Simulation summary

At the DFT (r2SCAN) level, nickelphosphide (trinickel phosphide) (+1.2% uniaxial strain along [001]) shows a lattice parameter along the a axis of 8.829 Å, a lattice parameter c of 4.377 Å, a crystal density of 8.062 g/cm3, a mean nearest-neighbour (NN) spacing of 2.212 Å, a d<sub>min</sub>(Ni–first shell) of 2.189 Å and a maximum first-shell Ni–neighbour separation r<sub>max</sub> of 2.969 Å. As measured, unstrained Ni3P (I-4) has a density of 7.9 g/cm³ (pycnometry). As measured, unstrained Ni3P (schreibersite-type tetragonal, I-4) has a = 8.951, c = 4.386 Å (single crystal, 298 K, single-crystal X-ray diffraction). At the DFT (r2SCAN) level, Zr6IrSb2 (P-62m) (-2.4% biaxial strain in the (0001) plane) shows a lattice parameter along the a axis of 7.686 Å, a lattice parameter c of 3.758 Å, a crystal density of 8.491 g/cm3, a mean nearest-neighbour (NN) spacing of 2.842 Å, a d<sub>min</sub>(Ir–first shell) of 2.676 Å and a maximum first-shell Ir–neighbour separation r<sub>max</sub> of 2.676 Å. According to DFT (r2SCAN), delta-WN (P-6m2) (+4.5% uniaxial strain along [0001]) has a lattice parameter along the a axis of 2.817 Å, a lattice parameter c of 3.018 Å, a crystal density of 15.84 g/cm3, a mean nearest-neighbour (NN) spacing of 2.219 Å, a d<sub>min</sub>(W–first shell) of 2.219 Å and a maximum first-shell W–neighbour separation r<sub>max</sub> of 2.219 Å. Experimentally, unstrained WN (hP2, P-6m2) has a = 2.9 Å. Experimentally, unstrained WN (hexagonal, P-6m2) has a density of 15940 kg/m³. According to DFT (r2SCAN), Mg<sub>4</sub>IrAuIn<sub>2</sub> (P-6m2) has a lattice parameter along the a axis of 4.643 Å, a lattice parameter c of 8.576 Å, a crystal density of 7.427 g/cm3 and a mean nearest-neighbour (NN) spacing of 2.718 Å. According to DFT-PBEsol, Ca<sub>4</sub>FeNi<sub>2</sub>C<sub>5</sub> (C2/m) (remark: not the ground state) has a lattice parameter along the a axis of 10.98 Å, a cell parameter along the b axis of 3.734 Å, a lattice parameter c of 9.705 Å, a crystal density of 3.561 g/cm3, a mean nearest-neighbour (NN) spacing of 1.881 Å and a lattice parameter β (conventional cell) of 112.7 deg. At the DFT (r2SCAN) level, Ga<sub>5</sub>Al<sub>3</sub>Sb<sub>8</sub> (R3m) shows a lattice parameter along the a axis of 4.354 Å, a lattice parameter c of 85.19 Å, a crystal density of 4.999 g/cm3 and a mean nearest-neighbour (NN) spacing of 2.661 Å. According to DFT-PBEsol, WCrSi<sub>4</sub>C<sub>6</sub> (P3m1) (+1.6% biaxial strain in the (0001) plane) has a lattice parameter along the a axis of 3.140 Å, a lattice parameter c of 15.69 Å, a crystal density of 5.210 g/cm3, a mean nearest-neighbour (NN) spacing of 1.919 Å, a d<sub>min</sub>(Si–first shell) of 1.895 Å and a maximum first-shell Si–neighbour separation r<sub>max</sub> of 1.940 Å. According to DFT (r2SCAN), VPd<sub>4</sub>Au<sub>3</sub> (Fmmm) (-2% biaxial strain in the (001) plane) has a lattice parameter along the a axis of 5.574 Å, a cell parameter along the b axis of 5.579 Å, a lattice parameter c of 16.09 Å, a crystal density of 14.17 g/cm3, a mean nearest-neighbour (NN) spacing of 2.759 Å and a d<sub>min</sub>(V–first shell) of 2.750 Å.